Calculated properties

Calculations on the reaction MoO2Cl2 → MoO2Cl* + Cl* at a full inhibitor layer of butylphosphonic acid (bound by BuPO3H2 → PC4H10O3* + ½ H2; 5.4 per nm²) on pristine Cu(111) (surface cell area 1.48 nm², p = 10 Pa) with transition-state theory on rev-vdW-DF2//r²SCAN+rVV10 (remark: not checked against measurements; from a constrained structure, not a true saddle; includes a rearrangement of the surface; the inhibitors move aside, over an unknown barrier; the top may be a constrained point on the way into the layer; with estimated vibrations) yield a log10(k/s⁻¹) from the adsorbed state at 400 °C of -4.3.
Calculations on a single interstitial Zn atom in a-AlN (E_F = E_g/2 above the VBM) with HSE06 on r²SCAN geometries (remark: not checked against measurements; a learned potential made the glass; no lower charge was tried) yield an energetically favoured charge state of 2 e.
Calculations on MoOCl4 adsorbed on a full inhibitor layer of (dimethylamino)trimethylsilane (bound by SiMe3(NMe2) → SiC5H14N* + ½ H2; 2.0 per nm²), less one molecule per cell, on pristine Mo(110) (surface cell area 1.54 nm²) with transition-state theory on rev-vdW-DF2//r²SCAN+rVV10 (remark: not checked against measurements; with estimated vibrations) yield an Arrhenius activation energy E_a,des for desorption of the intact molecule, T = 400 °C of 6.43 eV, a log10 of the rate coefficient for molecular desorption in s⁻¹ at 250 °C of -44.4, a log10 of the rate coefficient for molecular desorption in s⁻¹ at 400 °C of -30.6 and a log10 of the rate coefficient for molecular desorption in s⁻¹ at 550 °C of -21.8.
Calculations on the gas-phase ion-pair formation e⁻ + RuMe(CO)2 → Ru(CO)2⁺ + CH3⁻ + e⁻ with CCSD(T)//ωB97X-D3(BJ) (remark: not checked against measurements) yield a thermodynamic threshold energy at 0 K of 9.66 eV.
Calculations on Ag substituting for Al at the Σ3 (112)[11̄0] symmetric tilt grain boundary in CsCl-type NiAl (1.24 solute atoms/nm²) with DFT (PBEsol) (remark: not checked against measurements) yield an E_seg at the most stable site vs. the same site type in bulk NiAl (negative if bound) of -0.38 eV.
With r²SCAN+rVV10, we obtain for polar orthorhombic (Pca21) Hf₀.₅Zr₀.₅O₂ with Gd on 6.25% of the cation sites and compensating vacancies on 1.56% of the O sites ((111) film, ε_xx = ε_yy = -3%, single SQS cell (Hf₁₅Zr₁₅Gd₂O₆₃)) (remark: not checked against measurements) an a of 5.194 Å, a b-axis lattice parameter of 5.013 Å and a lattice parameter c of 5.064 Å.
With optB88-vdW//rev-vdW-DF2, we obtain for IrF* → Ir* + F* on Si-precovered Ir(111) (16.5 Si/nm²) (supercell area of 1.03 nm²) (remark: this method puts whole depositions too far uphill; the surface itself rearranges; the layer rearranges into a lower form than its reference; the layer has a lower arrangement that the search missed; the layer is metastable) a reaction energy at infinite separation of the adsorbed species of -1.55 eV.
Calculations on a neutral Ge atom on Si's site in H-covered Si(110) (1.25 nm² cell) with ωB97M-V//r²SCAN+rVV10 (remark: r2SCAN+rVV10 missed its lab check) yield a segregation energy from the sixth atomic layer to the top atomic layer, negative if favourable of 0.13 eV, a segregation energy, 6th atomic layer → 2nd atomic layer (negative = favourable) of -0.01 eV, a 6th-to-3rd-layer segregation energy, negative when segregation is favoured of 0.00 eV and a fourth-layer segregation energy, referenced to the sixth layer, negative if favourable of 0.00 eV.
With PBEsol on r²SCAN+rVV10 geometries, we obtain for a free-standing (112) film of 16 cation layers cut from tetragonal (P42/nmc) ZrO2 (indexed on a 3.6 × 3.6 × 5.2 Å cell, bare) (remark: not checked against measurements) an E_surf (mean of both faces) of 1.56 J/m², a ΔE vs. bulk monoclinic (P21/c) of 304.2 meV per cation, an E(parent bulk) − E(monoclinic P21/c bulk) of 78.7 meV per cation and a magnitude of the vacuum-level step across the film of 0.00 eV.
With LAK on r²SCAN geometries, we obtain for an O atom (neighbours Ga at 1.83 Å (which has 4 O), Ga at 1.87 Å (3 O), In at 2.19 Å (5 O); 3.03 Å from the defect) at an O vacancy (charge +1; the missing O was bonded to 1 In, 1 Ga and 1 Zn; nearest metals Ga at 1.9 Å, In at 2.1 Å, Zn at 2.2 Å, Ga at 3.6 Å and Ga at 3.7 Å) in amorphous InGaZnO4 (cooled at 3 K/ps) (remark: not checked against measurements; a learned potential made the glass; this form is never the stable one in HSE06) an isotropic hyperfine interaction constant of the ¹⁷O nucleus of -58.1 MHz, a principal ¹⁷O HFCC (smallest in magnitude) of -48.1 MHz, a principal ¹⁷O HFCC (middle in magnitude) of -48.6 MHz and a ¹⁷O hyperfine coupling A_zz (largest-magnitude principal value) of -77.7 MHz.
Calculations on missing O atom near the interface of amorphous ZrO₂ with amorphous SiO₂ (0.3 Å into the amorphous ZrO2 from interface 1, total charge 0, reaction: the O vacancy + H2 → 2 H on its cations) with RPBE + transition-state theory with a kT/h prefactor (remark: one path at one site in one model; the H2 is bound to the site; may include a change elsewhere in the stack; not checked against measurements) yield a log10 k_−1 (k_−1 in s⁻¹, reverse step, ZPE-corrected) at 125 °C of -0.5 and a log10 k_−1 (k_−1 in s⁻¹, reverse step, ZPE-corrected) at 400 °C of 5.2.
Calculations on the gas-phase reaction MoO2H2 → MoO2H + H with PBE0-D3(BJ) yield a r(Mo-H), leaving ligand, reactant geometry of 1.718 Å, a total bond order to the leaving ligand (Wiberg-Mayer analysis) of 0.77, an inverse compliance constant of the breaking bond of 214 N/m, a q_Bader(LG), reactant (LG = leaving group) of -0.36 e and an electronic bond dissociation energy without fragment relaxation of 303 kJ/mol.
Calculations on a regular Hf-O bond near the interface of amorphous HfO2 on amorphous In3GaZn2O8 (0.8 Å into the amorphous HfO2 from interface 1, total charge 0, reaction: Hf-O + H2 → Hf-H + H-O) with HSE06 hybrid DFT (remark: one path at one site in one model; not checked against measurements) yield a forward reaction barrier of 0.52 eV, an energy of the transition state relative to the final state of 0.48 eV and an energy of reaction (final minus initial state) of 0.04 eV.
Calculations on a C atom (bonded to 2 H, O and C; one of 3 alike) of gaseous triethoxoaluminium (Al(OEt)3) (gas phase, single molecule) with PBEsol ΔSCF on r²SCAN+rVV10 geometries (remark: its lab check passed, but lacked some of these elements) yield a C 1s BE (vs. E_vac, one-point calibration to experiment) of 292.03 eV and a C 1s binding energy shift relative to C bonded to 4 H in gas-phase CH₄ of 1.19 eV.
With r²SCAN+rVV10, we obtain for one Mg atom on free-standing monolayer 1T-HfSe2 with one Se vacancy in the upper face (where it lands from below) an atoms-in-molecules (AIM) charge on Mg of 1.65 e, a Hirshfeld moment on Mg of 0.01 μB, a total spin magnetic moment of 2 μB and a shortest Mg-Se distance of 2.44 Å.
With r²SCAN on r²SCAN+rVV10 geometries, we obtain for Al_Hf–V_O pair at the 180° (010) DW in polar o-phase HfO₂ (Pca2_1) (Pbca-like DW, reversed tetragonal mode, in-register polar layers, q = +1, pair at nonpolar parent positions (0, 0, 0) and (-0.25, -0.25, -0.25), O site (CN = 3), A_DW = 53 Å² per pair, DW motion via the through-cation-plane O path) (remark: not checked against measurements) a DW migration barrier, defect-free, same wall area of 0.856 eV.
Calculations on gaseous RuMe2 (name: dimethylruthenium) with CCSD(T)//ωB97X-D3(BJ) (remark: not checked against measurements) yield a vertical ionization potential of 7.43 eV and an adiabatic ionization energy (AIE) of 7.31 eV.
Calculations on W lattice sites left vacant at random in WSi₂ in I4/mmm (concentration 37% on the tungsten sublattice, 12.2 per 100 sites overall) with DFT (PBEsol) (remark: many defects may have changed form on relaxing; a cell changed shape, which a film might not allow) yield a minimum W–W nearest-neighbor distance of 3.03 Å, a minimum interatomic distance r_min for W-Si pairs of 2.46 Å and a minimum Si–Si nearest-neighbor distance of 2.24 Å.
With PBE0-D3(BJ)//ωB97X-D3(BJ), we obtain for the gas-phase ion-pair formation e⁻ + GeCl3(NEt2) → GeCl3⁻ + NEt2⁺ (rearranged) + e⁻ (remark: not checked against measurements) a thermodynamic threshold energy at 0 K of 4.31 eV.
With DFT (PBEsol), we obtain for wurtzite AlN with Be on 8.33% of the cation sites and Hf on 8.33% of the cation sites (stress-free, one quasi-random Al40Be4Hf4N48 cell) (remark: not checked against measurements) an a of 3.140 Å and a lattice parameter c of 4.949 Å.
With ωB97X-D3(BJ), we obtain for gaseous PCl2(SH)⁻ (doublet, anion of: dichloro(sulfanyl)phosphine) a most positive spin population of an individual chlorine atom from Hirshfeld analysis of 0.06 and a Hirshfeld spin population on the sulfanyl ligand of 0.16.
Calculations on a surface Si atom (bonded to 3 Si and 4 Ti, and to C of the adsorbate; 0.1 Å above the adsorbate-free surface's top heavy atom) beside intact adsorbed acetone on bare C54-TiSi2(001) (coverage 0.64 per nm²) with PBEsol ΔSCF on r²SCAN+rVV10 geometries (remark: its lab check passed, but had no case like this; the thin slab distorts; the surface is metastable, as it has a lower form) yield a Si 2p3/2 core-level binding energy relative to E_F (calibrated against one experimental peak) of 99.42 eV and a ΔE_B(Si 2p3/2) relative to the substrate line of 0.26 eV.
Calculations on an O vacancy with added S near the interface of amorphous Al2O3 on amorphous InGaZnO4 (1.2 Å into the amorphous Al2O3 from interface 1) with TASK (remark: one site in one model; shallow levels aren't counted) yield a most stable defect charge state with the Fermi energy at the amorphous InGaZnO₄ valence-band edge of 2 e and a charge state of lowest formation energy at the conduction band minimum of amorphous InGaZnO₄ of 0.00 e.
With transition-state theory on ωB97M-V//r²SCAN+rVV10, we obtain for the reaction O-H* + HfCl4 → O-HfCl3* + HCl at a full inhibitor layer of dichlorodimethylsilane (bound by SiMe2Cl2 + H* → SiC2H6Cl* + HCl; 2.8 per nm²) on amorphous SiO₂ film surface with an areal OH density of 4.1/nm² (surface cell area 1.45 nm², p = 10 Pa) (remark: not checked against measurements; one patch of a glass that a learned potential made; the slab has a lower form; with estimated vibrations) an Arrhenius activation energy E_a with the adsorbed state as initial state, T = 250 °C of 0.73 eV, a log10(k/s⁻¹) from the adsorbed state at 250 °C of 6.1, a lg(k_rev/s⁻¹), T = 250 °C of 9.1, an E_a for desorption of the gaseous product (Arrhenius, 250 °C) of 0.36 eV, a decadic logarithm of the rate constant for release of the gaseous product from the surface in s⁻¹ at 250 °C of 12.2 and a log10 of the reactive sticking probability at 250 °C of -6.0.